Simulation summary

DFT-r2SCAN predicts that LiCePd2As2 (space group P-3m1) has a bulk modulus of 93 GPa. DFT-r2SCAN predicts that CaMnFeGe2 (calcium manganese iron germanide) (space group P4/nmm, No. 129) has a magnetic moment of 0.00 μB per atom. DFT-r2SCAN gives Sr7ZnTa32O88 (space group P312) a density of 7.84 g/cm³, an energy above competing phases of 8 meV/atom and a cohesive energy of 7.23 eV/atom. DFT-r2SCAN predicts that the Zr-Bi compound ZrBi (space group Cmcm, No. 63) has a density of 9.82 g/cm³, an energy above competing phases of -50 meV/atom, a cohesive energy of 4.46 eV/atom and a states at Fermi level of 0.62 per eV per atom. DFT-r2SCAN gives Y2Pt4AlSi3 (yttrium platinum aluminum silicide) (space group P-4m2, No. 115) a calculated band gap of 0.00 eV. DFT-HSE06 predicts that V16Se15I (space group Cm, No. 8) has a calculated band gap of 0.00 eV. DFT-r2SCAN predicts that CuGeAsSe (space group Pmn2_1, No. 31) has a shear modulus of 35 GPa and a Young's modulus of 90 GPa. DFT-r2SCAN gives a neutral missing Zr atom in Zr3Te2S4 (space group P3m1, No. 156) (Zr-rich growth conditions) a formation energy of 5.01 eV. HSE06 with spin-orbit coupling where it matters, over all directions gives YGaN2 (yttrium gallium nitride) (space group Pna2_1, No. 33) an electron effective mass of 0.36 electron masses. DFT-r2SCAN predicts that Na4TiO4 (sodium titanium oxide) (space group Cmcm, No. 63) has a shear modulus of 23 GPa and a Young's modulus of 61 GPa. DFT-r2SCAN gives the (113) surface of Ti2Ta3B6 (space group Amm2) a surface energy of 3.30 J/m². DFT-HSE06 predicts that Ba3OTe2 (space group Pnma, No. 62) has a calculated least direct gap of 2.46 eV and a calculated band gap with spin-orbit coupling of 2.29 eV. DFT-r2SCAN predicts that La3Ta2N6 (lanthanum tantalum nitride) (space group I4/mmm, No. 139) has a shear modulus of 91 GPa and a Young's modulus of 231 GPa. DFT-r2SCAN gives the Fe-Ni-Pt-Cu compound Fe2NiPt4Cu (space group P4mm, No. 99) a formation energy of -0.25 eV per atom. HSE06+D3 gives As2Te2S (space group R-3m, No. 166) a calculated least direct gap of 0.84 eV, a calculated band gap with spin-orbit coupling of 0.52 eV, a density of 6.14 g/cm³ and an energy above competing phases of 18 meV/atom. DFT-r2SCAN predicts that spinel MgGa2O4 (space group Fd-3m) has a bulk modulus of 186 GPa. Experiment gives it a bulk modulus of 192 GPa (spinel, derived from measured elastic constants). r2SCAN+rVV10 predicts that CrTaSe5 (chromium tantalum selenide) (space group P2_1/m, No. 11) has a formation energy of -0.74 eV per atom. spin-polarised G₀W₀@HSE06 predicts that Na2MnSe2 (space group Ibam) (start: HSE06) has a margin from the conduction edge up to the lowest empty d level by G0W0 from HSE06 of 1.02 eV. r2SCAN+rVV10 gives the (310) surface of Y4ThN5 (space group I4/m) a work function of 1.69 eV. BEEF-vdW, on RPBE's structures gives a (100)-oriented surface of Mn-Ga compound Mn2Ga5 (space group P4/mbm, No. 127) an adsorption energy of O by BEEF-vdW of -0.43 eV, an adsorption energy of N by BEEF-vdW of 0.04 eV and an adsorption energy of N less that of O by BEEF-vdW of 0.47 eV. DFT-r2SCAN predicts that perovskite CaMoO3 (bands: r2scan) has a width W of the frontier d bands of 3.04 eV, a strongest hopping in the frontier d bands of 0.378 eV and a spread of the frontier d orbitals' levels of 0.24 eV. DFT-r2SCAN gives a (102)-oriented surface of Mn-Co-Ga compound MnCo2Ga3 (space group P4/mmm, No. 123) a work function of 4.46 eV. r2SCANh gives LaHf3N5 (space group Cmcm) a calculated band gap of 1.00 eV. r2SCAN+rVV10 predicts that Ba6Al2O8(O2) (space group I4/m) has a volume of 17.2 Å³ per atom. r2SCAN+rVV10 gives a (010)-oriented surface of ordered BiSe0.5S2.5 (space group Cmcm, No. 63) (remark: perhaps lowered by a distortion) a surface energy of 0.17 J/m². r2SCAN+U, scaled to measurement gives MgGeTeO6 (space group P-31c) an energy of Mn²⁺'s emission from r2SCAN+U of 2.08 eV. RPA, on RPBE's structures gives a (100)-oriented surface of Nb-Ni-Al compound NbNiAl (space group Amm2, No. 38) an adsorption energy of CO in the RPA of -1.66 eV. the study of adsorption in HSE06+D4 (starting from r2SCAN's structures) predicts that a (010)-oriented surface of Sr-Ir-In compound SrIrIn2 (space group Cmcm, No. 63) (slab: large) has an adsorption energy of N by HSE06+D4 of 0.74 eV, an adsorption energy of O by HSE06+D4 of -0.71 eV and an adsorption energy of N less that of O by HSE06+D4 of 1.45 eV. DFT-r2SCAN gives La3Co4Si4 (lanthanum cobalt silicide) (space group I-43m, No. 217) a bulk modulus of 104 GPa. DFT-r2SCAN predicts that a (11-23)-oriented surface of MoB3 (molybdenum boride) (space group R-3m, No. 166) has a surface energy of 2.76 J/m². DFT-r2SCAN gives a (31-1)-oriented surface of SrCd3O4 (strontium cadmium oxide) (space group C2/m, No. 12) an ionization energy of 4.58 eV. r2SCAN+rVV10 predicts that MnPt2Se6 (manganese platinum selenide) (space group C2/m, No. 12) (remark: the magnetic order is undecided) has a largest atomic moment of 3.39 μB, a magnetisation of 0.19 T, a size of the spin polarisation at Fermi level of 67 % and a lead of parallel spins over the best other order of 3 meV per magnetic atom.